First-principles data

ScFrSe2 (P63/mmc, #194), Bi dopant on a Se site (Bi_Se), 1 out of 16
functional: HSE
remark: doubtful
cell spin magnetic moment: 0.000 μ_B
largest on-site spin moment: 0.000 μ_B

Hf3BSe3 (P21/m), (010) surface, 5.3 Å film
functional: HSE
calculated band gap: 0.0 eV

Sn3Pb3Se2Te4 (C2/m, #12), In dopant on a Sn site (In_Sn) (site 2 of 2), 11.1% In-doped
functional: HSE
calculated gap between the highest occupied and lowest unoccupied levels: 0.000 eV

YbCd2 (P63/mmc), (10-10) surface, 15.4 Å film
functional: GGA-PBEsol
work function φ: 3.3 eV

Ta2Se3 (P21/m, #11), (010)-oriented surface, film thickness 5.0 Å
functional: PET-OMat-S (machine-learned potential)
surface formation energy: 0.7 J m⁻²

MgLaRu2Ge2 (P4mm), neutral Ge-on-Ru antisite, 24-atom cell, from the pure elements
functional: GGA-PBEsol
formation energy: 1.7 eV

Mg5Zn3O8 (I4/mmm), Cd substituting for Mg (site 2 of 2), 1 in 10
functional: r2SCAN+D3(BJ)-ATM
substitution energy E_sub: 4.3 eV

Rh3La (C2/m, #12), Pt dopant on a Rh site (Pt_Rh) (site 3 of 3), 1 out of 27
functional: HSE
electronic DOS in a window of about ±0.4 eV centered on the Fermi energy: 0.640 states/eV per atom

AgRhSr4 (C2/c, #15), (010)-oriented surface, film thickness 14.4 Å
functional: N12
work function φ: 2.3 eV

ZnMgSr4Sb2As2 (Cm, #8)
functional: GGA-PBEsol
V/N: 30 Å³/atom

Sn2Ge2AsO7 (Cm, #8), far configuration
functional: SevenNet-l3i5 (machine-learned potential)
pair binding energy (negative = bound): -1.258 eV

Cs2WClBr5 (I4mm), Na substituting for Cs, 1 in 8
functional: SCAN+rVV10
electronic DOS in a window of about ±0.4 eV centered on the Fermi energy: 0.840 states/eV per atom